DFT results

crystal	space group	system	theory	average distance from each atom to its closest neighbor [Å]	slab thickness between the outermost nuclei [Å]	smallest interatomic separation [Å]
(100) barium copper sulfur fluoride surface	P4/nmm	12.1 Å film	HSE06	2.429	10.93	2.246